We ran r2SCAN on Mo2Rh6Pt (Fmmm) and found that its CIELAB lightness L* is 88, its a* (CIELAB colour) is 0.00, its CIELAB b* is 0.00 and its C* (CIELAB color) is 0.00.
When GeI2 (germanium diiodide) (P63mc, hexagonal) is calculated with r2SCAN+rVV10 shifted to the HSE06 gap, the refractive index extrapolated to infinite wavelength is 2.78, the electronic part of the relative permittivity (ε_el) is 7.75, the refractive index at 589 nm is 3.10, the long-wavelength Δn is 0.134, the birefringence at a wavelength of 589 nm is 0.223 and the direct optical absorption onset E_onset at 1 μm⁻¹ is 2.82 eV.
When Cu2TiTe3 (C2/m) is calculated with HSE06, the calculated E_g is 0.40 eV.
We ran r2SCAN on Ta2CrB6 (P6/mmm, hexagonal) and found that its real part of the dielectric function at 633 nm is -7.0 and its imaginary part of the dielectric function at 633 nm is 21.
When Fe2Pd8Pt (C2/m, monoclinic) is calculated with r2SCAN, the resistivity–mean free path product along the worst axis is 17.8 ×10⁻¹⁶ Ω m² and the spin polarization P of the electric current is 55 %.
When C6H8I4N4Pb (C2/c, monoclinic) is calculated with r2SCAN+rVV10, the calculated minimum direct band gap with spin-orbit coupling is 1.32 eV.
We ran r2SCAN on Ba4Nb2TcO12 (R3m, rhombohedral) and found that its 2p orbital population per O atom (occupied states) is 5.0 and its DOS-weighted average of E − E_VBM over occupied O 2p states is -3.46 eV.
We ran r2SCAN on SrMgCu2 (P63/mmc, hexagonal) and found that its single-crystal elastic constant C11 is 82.6 GPa, its single-crystal elastic constant C12 is 48.9 GPa, its single-crystal elastic constant C13 is 18.0 GPa, its single-crystal elastic constant C33 is 60.7 GPa and its single-crystal elastic constant C44 is 13.8 GPa.